| formula | space group | functional | net magnetic moment μ [μ_B/atom] |
|---|---|---|---|
| monoclinic CaVSi2O6 | C2/c | r²SCAN+U | 0.00 |